crystal & case & functional & remark & relative energy with respect to the ferroelectric Pca2_1 phase [meV per formula unit] \\
\hline
Hf$_{0.5}$Zr$_{0.5}$O$_{2}$ in the tetragonal P42/nmc phase with 3.12% silicon substitution on the cation sublattice & σ = 0, single SQS configuration, Zr$_{16}$Hf$_{15}$SiO$_{64}$ & r2SCAN & the same calculation in r2SCAN+rVV10 missed its lab check; the tetragonal cell has distorted in this method & 2.2 \\
antipolar orthorhombic Pbca HfO$_{2}$ with a tellurium cation fraction of 12.5% & σ = 0, single SQS configuration, Hf$_{28}$Te$_{4}$O$_{64}$ & HSE06 on r2SCAN+rVV10 geometries & not checked against measurements & 12.3 \\